Simulation summary

Experiment gives Al2Se3 (Cc) a band gap of 3.1 eV (α, monoclinic). We ran DFT-HSE06 on aluminum selenide in Cc, monoclinic and found that its computed smallest direct gap is 2.95 eV.